Calculated properties

| formula | symmetry | functional | remark | net magnetization [μB/atom] |
|---|---|---|---|---|
| Y3Mg4In7Sn4N18 | P3 | r2SCAN | - | 0.00 |
| Ga4NiCu9Li2S16 | Pm, No. 6 | r2SCAN | the magnetic order is undecided | 0.05 |
| FeAu2CrO4 (iron gold chromium oxide) | R-3m, No. 166 | r2SCAN+U | the magnetic order is undecided | 0.38 |
| MgNb3O8 (magnesium niobium oxide) | P1, No. 1 | r2SCAN | the magnetic order is undecided | 0.08 |
| Mg2ZnO3 (magnesium zinc oxide) | P-3m1, No. 164 | r2SCAN | - | 0.00 |
| Nb2KO4F2 | P3221, No. 154 | r2SCAN | - | 0.00 |
| W4Ni4BeB3 (tungsten nickel beryllium boride) | Pm, No. 6 | r2SCAN | - | 0.00 |
| NaSbO2 | C2/c, No. 15 | r2SCAN | - | 0.00 |
| NaReO4 (sodium rhenium oxide) | Cmcm, No. 63 | r2SCANh | - | 0.00 |
| LiBrO3 | Pnma, No. 62 | r2SCAN | - | 0.00 |
| InAl3As4 (indium aluminum arsenide) | P-43m, No. 215 | r2SCAN | - | 0.00 |
| NbSbO4 | C2/c, No. 15 | r2SCAN | - | 0.00 |
| Ga4BiSb3 (gallium bismuth antimonide) | Pmn21, No. 31 | r2SCAN | - | 0.00 |
| LiSi2N3 | Cmc21, No. 36 | r2SCAN | - | 0.00 |
| AuTaO3 (gold tantalum oxide) | R3c, No. 161 | r2SCAN+rVV10 | - | 0.00 |
| Ag2BaGeTe4 | I222, No. 23 | r2SCAN+rVV10 | - | 0.00 |